Calculated properties

We ran r2SCAN+U+rVV10 shifted to the HSE06 gap on RbPbMnCl5 in C2/c and found that its onset of direct absorption at 1 per μm is 4.73 eV, its theoretical onset above band gap is 0.11 eV, its onset of direct absorption at 10 per μm is 5.05 eV, its direct absorption at 589 nm is 0.00 per μm and its efficiency of an ideal solar cell 0.5 μm thick by direct absorption is 0.0 %.
When Pb₄CmF₁₁ in R3m is calculated with r2SCAN meta-GGA, the theoretical band gap with spin-orbit coupling is 3.57 eV.
When InRuF₆ in R3̄ is calculated with r2SCAN meta-GGA, the volume is 13.4 Å³ per atom.
We ran r2SCAN meta-GGA on Cu₆Au₂Zn in C2/m and found that its colour CIELAB (L*) is 85, its colour CIELAB (a*) is 4, its colour CIELAB (b*) is 6 and its colour CIELAB (C*) is 8.